NaLu$_5$C$_2$O$_4$ in C2/m, no. 12, ion: Na, by: vacancy
functional: the learned potential PET-MAD (on structures that it relaxed and DFT didn't)
E$_m$ for Na vacancy migration (ML potential): 1.26 eV

cubic Na$_3$SbSe$_4$, ion: Na, by: vacancy, directions: 1
functional: a learned potential (on structures that it relaxed and DFT didn't)
E$_m$ for Na vacancy migration (ML potential): 0.06 eV

NaMnAsPO$_7$ in P1, no. 1, ion: Na, by: vacancy
functional: the learned potential PET-OMat (on structures that it relaxed and DFT didn't)
E$_m$ for Na vacancy migration (ML potential): 0.98 eV
MLIP migration energy for three-dimensional vacancy-mediated Na diffusion: 2.73 eV

Na2In2GeS6 in I-42d, ion: Na, by: vacancy, directions: 1
functional: a learned potential (on structures that it relaxed and DFT didn't)
E$_m$ for Na vacancy migration (ML potential): 0.32 eV

Na$_2$CdO$_2$ in Pnc2, no. 30, ion: Na, by: vacancy, directions: 1
functional: a learned potential (on structures that it relaxed and DFT didn't)
E$_m$ for Na vacancy migration (ML potential): 0.43 eV

Na$_2$CrO$_4$ in Fd$\bar{3}$m, no. 227, ion: Na, by: vacancy
functional: the learned potential PET-MAD (on structures that it relaxed and DFT didn't)
E$_m$ for Na vacancy migration (ML potential): 0.31 eV
MLIP migration energy for three-dimensional vacancy-mediated Na diffusion: 0.31 eV

Na2CdS2 in Iba2, ion: Na, by: vacancy, directions: 1
functional: a learned potential (on structures that it relaxed and DFT didn't)
E$_m$ for Na vacancy migration (ML potential): 0.06 eV